Compound; Symmetry; System; Theory; Remark; Result
Mn4Fe2PbGa; P-4m2; -; GGA-PBEsol; "not the ground state; doubtful: the cells may be in different spin or electronic states, so their differences needn't come from the stated change"; "theoretical density 9.974 g/cc; mean nearest-neighbor separation 2.528 Å; lattice constant a 3.778 Å; lattice parameter c 7.097 Å; Ga-site bond length averaged over the 8 nearest neighbours 2.481 Å"
Ag₂HgGeSe₂Te₂; C2; -; r²SCAN; -; "theoretical density 6.365 g/cc; mean nearest-neighbor separation 2.566 Å"
Zn₂Al₂Te₅; P3̄m1; -; r2SCAN+D3(BJ); -; "theoretical density 5.367 g/cc; mean nearest-neighbor separation 2.659 Å; lattice constant a 4.131 Å; lattice parameter c 17.23 Å; Zn-site bond length averaged over the 6 nearest neighbours 2.843 Å"
Ca2ZrSnO6; Pmm2; -; GGA-PBEsol; -; "theoretical density 4.705 g/cc; mean nearest-neighbor separation 2.070 Å; lattice constant a 4.062 Å; cell length b 5.682 Å; lattice parameter c 5.904 Å; average distance from the Ca site to the atoms in its nearest-neighbour shell 2.473 Å"
Hf4Fe4Co2Rh2AlIn3; Fmm2; -; r²SCAN; -; "theoretical density 11.37 g/cc; mean nearest-neighbor separation 2.635 Å; lattice constant a 8.752 Å; cell length b 8.781 Å; lattice parameter c 12.41 Å; Co-site bond length averaged over the 14 nearest neighbours 2.854 Å"
La₂CoPt₃Ge₄; P4̄m2; collinear AFM, moments changing sign from one (110) plane to the next; GGA-PBEsol; -; "theoretical density 10.84 g/cc; mean nearest-neighbor separation 2.649 Å"
ZrV₆Mn₂; C2/m; -; r²SCAN; -; "theoretical density 6.934 g/cc; mean nearest-neighbor separation 2.496 Å; lattice constant a 9.645 Å; cell length b 2.946 Å; lattice parameter c 9.122 Å; lattice angle β of the conventional cell 110.6 deg"
YMnTiSn₂; I4̄m2; -; GGA-PBEsol; doubtful; "theoretical density 6.788 g/cc; mean nearest-neighbor separation 2.789 Å; lattice constant a 4.099 Å; lattice parameter c 12.50 Å; Y-site bond length averaged over the 16 nearest neighbours 3.476 Å"
GdYO₄; C2/m; C2/m configuration, 64% heteroatomic pairs; GGA-PBEsol; -; "theoretical density 6.656 g/cc; mean nearest-neighbor separation 1.989 Å; lattice constant a 13.29 Å; cell length b 3.814 Å; lattice parameter c 6.594 Å; lattice angle β of the conventional cell 112.2 deg"
LiNi5; P-62m; -; GGA-PBEsol; -; "theoretical density 7.979 g/cc; mean nearest-neighbor separation 2.432 Å; lattice constant a 4.247 Å; lattice parameter c 4.001 Å; Li-site bond length averaged over the 12 nearest neighbours 2.463 Å"
IrSn; Pm3̄m; -; r²SCAN; -; "theoretical density 14.85 g/cc; mean nearest-neighbor separation 2.827 Å; lattice constant a 3.264 Å; shortest Ir nearest-neighbor distance 2.827 Å"
Mg4BC; P-3m1; P-3m1 order with 100% unlike pairs; r²SCAN; -; "theoretical density 2.265 g/cc; mean nearest-neighbor separation 2.392 Å; lattice constant a 2.946 Å; lattice parameter c 23.42 Å"